Simulation summary

Task: estimate the rev-vdW-DF2 result for rock-salt YSb in Fm-3m.
Answer: single-crystal elastic constant C12 16.0 GPa and single-crystal elastic constant C13 16.0 GPa

Task: estimate the DFT-r2SCAN result for CuAlOTe in P4/nmm.
Answer: magnetization M 0.00 μ_B/atom

Task: estimate the DFT-r2SCAN result for Ir-193 Mossbauer data on Ir₂ZnB in Cmcm.
Answer: iridium quadrupole splitting Δ -1.95 mm/s, EFG tensor eigenvalue V_zz for Ir -11.5 ×10²¹ V/m² and Ir-site field-gradient asymmetry parameter 0.79

Q: What does DFT-r2SCAN give for zabuyelite (Li2CO3) in C2/c (at 300 K)?
A: The wavenumber below which modes carry 50% of the heat in a polycrystal with 100 nm grains is 111 1/cm and the wavenumber below which modes carry 90% of the heat in a polycrystal with 100 nm grains is 212 1/cm.

Task: estimate the DFT-r2SCAN result for Sr₂Pd₃Au in R-3m.
Answer: EFG tensor eigenvalue V_zz for Au -32.7 ×10²¹ V/m², Au-site field-gradient asymmetry parameter 0.00, Au quadrupolar coupling constant C_Q (absolute value) 433 MHz and highest NQR transition frequency for Au 216 MHz

Task: estimate the r²SCAN+rVV10 result for Ba₂AgZnN in P2₁/m.
Answer: A^U 1.1

Task: estimate the DFT-r2SCAN result for Eu3Pt7B2 in R-3m.
Answer: width of the hyperbolic frequency range 0.00 eV

Task: estimate the DFT-r2SCAN result for Ir-193 Mossbauer data on BaIr₂In₉ in P6/mmm.
Answer: iridium quadrupole splitting Δ -0.15 mm/s, EFG tensor eigenvalue V_zz for Ir -1.00 ×10²¹ V/m² and Ir-site field-gradient asymmetry parameter 0.00